ordered Sn₀.₇₅Ge₀.₂₅Se (Cm, no. 8), pressure: 1.5 GPa by HSE06 → theoretical lowest direct band-gap energy E_dir 1.123 eV
Na₃IF₂ (P-3m1, no. 164) by LDA → theoretical lowest direct band-gap energy E_dir 0.822 eV